Simulation summary

RPBE on rescaled r²SCAN geometries run on Os2Al3 [I4/mmm], free-standing 1.88 nm thick (101) film, 31 atomic layers, both faces Al-terminated and cut 0.59 Å above the next Al layer, 300 K, current along [1-1-1] (remark: not checked against measurements; functionals differ widely on its moments) finished: ballistic-limit G/W = 5.97 G₀/nm, ballistic conductance per unit area = 0.243 ×10¹⁵ S/m², ballistic conductance per area normalized to the bulk value = 0.812, σ/σ_bulk in the constant relaxation time approximation with τ = τ_bulk = 0.543, majority-spin fraction of the ballistic conductance = 48 %
PBEsol on rescaled r²SCAN geometries run on NbAs [I41md], freestanding 1.73 nm thick membrane with (100) surface orientation, made, 10 atomic layers, 300 K, current along [001] (remark: not checked against measurements; functionals differ widely on its moments; very sensitive to the Fermi level) finished: G_ball/W (ΔEF = -0.2 eV) = 2.65 G₀/nm, G_ball/W (ΔEF = -0.1 eV) = 2.05 G₀/nm, G_ball/W (ΔEF = +0.1 eV) = 3.51 G₀/nm, G_ball/W (ΔEF = +0.2 eV) = 3.79 G₀/nm
RPBE on rescaled r²SCAN geometries run on TaN [Fm-3m], freestanding 1.76 nm thick membrane with (100) surface orientation, made, 8 atomic layers, 300 K, current along [011] (remark: not checked against measurements) finished: G_ball/W (ΔEF = -0.2 eV) = 26.8 G₀/nm, G_ball/W (ΔEF = -0.1 eV) = 26.9 G₀/nm, G_ball/W (ΔEF = +0.1 eV) = 27.0 G₀/nm, G_ball/W (ΔEF = +0.2 eV) = 27.0 G₀/nm
PBEsol on rescaled r²SCAN geometries run on Nb [Im-3m], freestanding 1.17 nm thick membrane with (110) surface orientation, made, 5 atomic layers, with 6.4 H atoms/nm² adsorbed in an ordered layer on the top face, 300 K, current along [1-1-1] (remark: not checked against measurements) finished: ballistic-limit G/W = 17.9 G₀/nm, ballistic conductance per unit area = 1.19 ×10¹⁵ S/m², ballistic conductance per area normalized to the bulk value = 0.623, σ/σ_bulk in the constant relaxation time approximation with τ = τ_bulk = 0.447, ballistic conductance normalized to the clean-film value in the same crystallographic direction = 0.862
r2SCAN run on TaP [I41md], free-standing 3.04 nm thick (112) film, 28 atomic layers, unlike faces with the top one Ta-terminated, 300 K, current along [11-1] (remark: not checked against measurements; magnetic here, unlike the bulk, perhaps spuriously; functionals differ widely on its moments) finished: ballistic-limit G/W = 4.25 G₀/nm, ballistic conductance per unit area = 0.108 ×10¹⁵ S/m², ballistic conductance per area normalized to the bulk value = 3.52, σ/σ_bulk in the constant relaxation time approximation with τ = τ_bulk = 1.87, majority-spin fraction of the ballistic conductance = 50 %
RPBE on rescaled r²SCAN geometries run on MoP [P-6m2], freestanding 0.65 nm thick membrane with (11-20) surface orientation, made, 4 atomic layers, with 5.6 F atoms/nm² adsorbed in an ordered layer on the top face, 300 K, current along [0001] (remark: not checked against measurements; very sensitive to the Fermi level) finished: G_ball/W (ΔEF = -0.2 eV) = 7.03 G₀/nm, G_ball/W (ΔEF = -0.1 eV) = 7.71 G₀/nm, G_ball/W (ΔEF = +0.1 eV) = 4.06 G₀/nm, G_ball/W (ΔEF = +0.2 eV) = 4.94 G₀/nm
PBEsol on rescaled r²SCAN geometries run on Pt2Al3 [P-3m1], free-standing 0.8 nm thick (10-10) film, 7 atomic layers, both faces Al-terminated, 300 K, current along [0001] (remark: not checked against measurements) finished: ballistic-limit G/W = 2.36 G₀/nm, ballistic conductance per unit area = 0.228 ×10¹⁵ S/m², ballistic conductance per area normalized to the bulk value = 0.691, σ/σ_bulk in the constant relaxation time approximation with τ = τ_bulk = 0.562